{"formula": "amorphous multicomponent oxide with In, Ga and Zn cations in a mole ratio of 3:1:1", "case": "In atom (bonded to 6 O at 2.10 to 2.35 Å), sample 8, generated by quenching, no defect introduced", "xc": "LAK on r²SCAN geometries", "remark": "such values missed their lab check, which had only other elements; a learned potential made the glass", "¹¹⁵In C_Q [MHz]": -197}
{"formula": "amorphous In-Ga-Zn oxide (In:Ga:Zn = 1:1:2)", "case": "In atom (bonded to 5 O; 2.73 Å from the defect) at an O vacancy (charge +2; the missing O was bonded to 1 In and 2 Zn; nearest metals Zn at 2.0 Å, Zn at 2.4 Å, In at 2.7 Å, Ga at 3.1 Å and Ga at 3.5 Å)", "xc": "r2SCAN", "remark": "such values missed their lab check, which had only other elements; a learned potential made the glass", "¹¹⁵In C_Q [MHz]": -406, "asymmetry parameter η of the electric field gradient tensor": 0.52}
{"formula": "amorphous multicomponent oxide with In, Ga and Zn cations in a mole ratio of 4:1:1", "case": "In atom (bonded to 5 O; 3.63 Å from the defect) at an O vacancy with one H 4.1 Å away (charge -1; as H on metal; the missing O was bonded to 3 In and 1 Ga; the metals nearest to the vacant site are In at 1.6 Å, In at 1.7 Å, In at 2.5 Å, In at 3.3 Å and In at 3.4 Å)", "xc": "r2SCAN", "remark": "such values missed their lab check, which had only other elements; a learned potential made the glass; it may ionize in a larger cell; metals trap two of the electrons, and in HSE06 such forms are almost never as stable as charge +1", "¹¹⁵In C_Q [MHz]": -178, "asymmetry parameter η of the electric field gradient tensor": 0.51}
{"formula": "amorphous In-Ga-Zn oxide (In:Ga:Zn = 3:2:1)", "case": "In atom (bonded to 5 O at 2.06 to 2.16 Å), defect-free, quenched sample 6", "xc": "LAK on r²SCAN geometries", "remark": "such values missed their lab check, which had only other elements; a learned potential made the glass", "¹¹⁵In C_Q [MHz]": 164}
{"formula": "amorphous In2O3", "case": "In atom (bonded to 6 O at 2.05 to 2.39 Å), defect-free, quenched sample 6", "xc": "LAK on r²SCAN geometries", "remark": "such values missed their lab check, which had only other elements; a learned potential made the glass", "¹¹⁵In C_Q [MHz]": -265}
{"formula": "amorphous indium-gallium oxide (2:1 In:Ga)", "case": "In atom (bonded to 6 O at 2.12 to 2.36 Å) (the lower in coupling of 2 such), sample 3, generated by quenching, no defect introduced", "xc": "r²SCAN with semicore states", "remark": "such values missed their lab check, which had only other elements; a learned potential made the glass; the sign means little, as η is near 1", "¹¹⁵In C_Q [MHz]": -199}
{"formula": "amorphous indium-gallium oxide (1:2 In:Ga)", "case": "In atom (bonded to 5 O at 2.07 to 2.33 Å), sample 3, generated by quenching, no defect introduced", "xc": "LAK on r²SCAN geometries", "remark": "such values missed their lab check, which had only other elements; a learned potential made the glass", "¹¹⁵In C_Q [MHz]": 268}
{"formula": "amorphous multicomponent oxide with In, Ga and Zn cations in a mole ratio of 2:3:1", "case": "In atom (bonded to 4 O and 1 H; to 5 O without the defect; 1.96 Å from the defect) at interstitial H (charge -1; as H on metal; nearest metals Ga at 1.6 Å, In at 2.0 Å, Zn at 3.0 Å, Ga at 3.1 Å and In at 3.5 Å)", "xc": "HSE06 on r²SCAN geometries", "remark": "such values missed their lab check, which had only other elements; a learned potential made the glass; usually not the lowest form at this charge; includes a lasting rearrangement of the glass", "¹¹⁵In C_Q [MHz]": 266}
{"formula": "amorphous multicomponent oxide with In, Ga and Zn cations in a mole ratio of 2:1:1", "case": "In atom (bonded to 5 O; 3.88 Å from the defect) at an O vacancy holding one H (charge +1; as H on metal; the missing O was bonded to 1 In, 2 Ga and 1 Zn; nearest metals Ga at 1.8 Å, Zn at 1.8 Å, In at 2.2 Å, Ga at 2.9 Å and In at 3.7 Å)", "xc": "HSE06 on r²SCAN geometries", "remark": "such values missed their lab check, which had only other elements; a learned potential made the glass", "¹¹⁵In C_Q [MHz]": -233}
{"formula": "amorphous multicomponent oxide with In, Ga and Zn cations in a mole ratio of 5:1:6", "case": "In atom (bonded to 6 O; 3.74 Å from the defect) at an O vacancy holding one H (charge -1; as H on metal; the missing O was bonded to 4 In; nearest metals In at 1.5 Å, In at 2.1 Å, In at 2.2 Å, In at 2.5 Å and Zn at 3.7 Å)", "xc": "LAK on r²SCAN geometries", "remark": "such values missed their lab check, which had only other elements; a learned potential made the glass; it may ionize in a larger cell; metals trap two of the electrons, and in HSE06 such forms are almost never as stable as charge +1", "¹¹⁵In C_Q [MHz]": 257}
{"formula": "amorphous In-Zn oxide (In:Zn = 1:3)", "case": "In atom (bonded to 5 O; 2.85 Å from the defect) at interstitial H (charge -1; as a hydroxyl; nearest metals Zn at 2.5 Å, Zn at 2.6 Å, Zn at 2.7 Å, Zn at 2.7 Å and Zn at 2.8 Å)", "xc": "LAK on r²SCAN geometries", "remark": "such values missed their lab check, which had only other elements; a learned potential made the glass; it may ionize in a larger cell; metals trap two of the electrons, and in HSE06 such forms are almost never as stable as charge +1; includes a lasting rearrangement of the glass", "¹¹⁵In C_Q [MHz]": 148}
{"formula": "amorphous multicomponent oxide with In, Ga and Zn cations in a mole ratio of 1:4:1", "case": "In atom (bonded to 4 O and 1 H; to 5 O without the defect; 1.92 Å from the defect) at interstitial H (charge -1; as H on metal; nearest metals Ga at 1.8 Å, In at 1.9 Å, Ga at 2.8 Å, Ga at 3.0 Å and Zn at 3.2 Å)", "xc": "LAK on r²SCAN geometries", "remark": "such values missed their lab check, which had only other elements; a learned potential made the glass; usually not the lowest form at this charge", "¹¹⁵In C_Q [MHz]": 156}